Within r²SCAN, Al substituting for Sc at the coincidence interface of Al3Sc(111) with Si-terminated 3C-SiC(111) (one antisite atom per 1.16 nm², matched at 4:13 surface cells, rotated by 13.9°, SiC strained by 4.1% and 4.1%) (remark: this method missed its lab check; an idealized interface, with no sites tried inside the SiC; the conductor would break within itself first) is found to have a Rice–Wang change in the work of separation per antisite atom on the Al3Sc fracture surface (negative if embrittling) of 0.38 eV and a change in the work of separation per unit area for an antisite atom on the Al3Sc fracture surface of 0.05 J/m².

Within r²SCAN, WSi2 (C11b), (112)[1-10] symmetric tilt GB, W on Si site (one antisite atom per 0.82 nm²) (remark: not checked against measurements) is found to have a segregation energy at the free surface minus that at the interface per antisite atom (both negative if bound), with the antisite atom in its as-cleaved surface site of 0.19 eV, a change in the work of separation per area (antisite atom left where the cleavage finds it) of 0.04 J/m² and a free-surface segregation energy from a substitutional site in bulk WSi2 (negative if bound) (antisite atom left where the cleavage finds it) of -2.58 eV.